WAs14O24 in P1, no. 1 by r2SCANh, of the electrons alone, at long wavelengths → birefringence 0.052, refractive index 1.760
Al4SbAs3 in P-43m, no. 215 by HSEsol, of the electrons alone, at long wavelengths → birefringence 0.000, refractive index 2.961
Li11TiSb5 in Cm, no. 8 by r2SCAN, of the electrons alone, at long wavelengths → birefringence 0.214, refractive index 3.227
α-SrTa2O6 by r2SCANh, of the electrons alone, at long wavelengths → birefringence 0.167, refractive index 2.064
stannite-type Cu2ZnSiTe4 by r2SCAN, of the electrons alone, at long wavelengths → birefringence 0.140, refractive index 3.333
Zn2GeS4 in I-4, no. 82 by r2SCAN, of the electrons alone, at long wavelengths → birefringence 0.001, refractive index 2.391
Mg2VO3 in P-3m1 by HSE06, on the structure from r2SCAN, of the electrons alone, at long wavelengths → birefringence 0.133, refractive index 1.938
Mg4TeSe2S in Pmn21 by r2SCANh, of the electrons alone, at long wavelengths → birefringence 0.031, refractive index 2.061
LiNbO3-type ZnSnO3 by r2SCANh, of the electrons alone, at long wavelengths → birefringence 0.033, refractive index 2.015
HgTeO4 in P2/c, no. 13 by HSE06, of the electrons alone, at long wavelengths → birefringence 0.271, refractive index 1.915
Mg2SeS in Pna21, no. 33 by HSE06, of the electrons alone, at long wavelengths → birefringence 0.026, refractive index 1.996
K2TeO3 in P-3 by HSE06, of the electrons alone, at long wavelengths → birefringence 0.052, refractive index 1.602
tetragonal zircon BiVO4 in I41/amd, no. 141 by HSE06, of the electrons alone, at long wavelengths → birefringence 0.298, refractive index 2.226 [experimental value: BiVO4 (phase not stated): refractive index = 2.45 (single crystal, at 670 nm, mean refractive index)]
Sr3Ga2O6 in I4/mmm, no. 139 by r2SCANh, of the electrons alone, at long wavelengths → birefringence 0.063, refractive index 1.900
Ag2MnSnS4 in I-4 by HSE06, on the structure from r2SCAN, of the electrons alone, at long wavelengths → birefringence 0.016, refractive index 2.412
SnGe7Te8 in R3m, no. 160 by r2SCAN, of the electrons alone, at long wavelengths → birefringence 0.631, refractive index 6.036
Sc2Ti2O7 in C2/m by r2SCAN, of the electrons alone, at long wavelengths → birefringence 0.093, refractive index 2.069
pyroxene-type BiGaO3 by r2SCANh, of the electrons alone, at long wavelengths → birefringence 0.116, refractive index 2.129
Mn2InMo3Se8 in R-3m, no. 166 by HSE06, on the structure from r2SCAN, of the electrons alone, at long wavelengths → birefringence 0.001, refractive index 2.899
Ba2HfO4 in I4/mmm by B3LYP, of the electrons alone, at long wavelengths → birefringence 0.021, refractive index 1.954
Ba2In2O5 in Ima2 by r2SCAN, of the electrons alone, at long wavelengths → birefringence 0.082, refractive index 2.041
Zr3SiO8 in I-42m by r2SCAN, of the electrons alone, at long wavelengths → birefringence 0.069, refractive index 2.149
Cu2ZnSnS4 in Pmn21, no. 31 by HSE06, of the electrons alone, at long wavelengths → birefringence 0.093, refractive index 2.549 [experimental value: Cu2ZnSnS4 (I-4): refractive index = 2.812 (at 619.9 nm, 300 K, spectroscopic ellipsometry)]
AlGeTe3 in P-31m, no. 162 by r2SCAN, of the electrons alone, at long wavelengths → birefringence 1.026, refractive index 3.212